alpha-Al2O3 (space group R-3c), Ca on Al's site next to F on O's site, charge -1, spin 1/2, about C1 symmetry, nucleus: Ca with 5 O at 2.08 to 2.36 Å and 1 F at 2.09 Å, part of the defect, 3.23 Å from the atom with the most spin
functional: r²SCAN on HSE06 geometries
remark: this charge is never the stable one; the isotropic part lacks core polarization
isotropic ⁴³Ca hyperfine coupling a: -44.5 MHz
axial ⁴³Ca hyperfine coupling b (A∥ = a + 2b): -3.82 MHz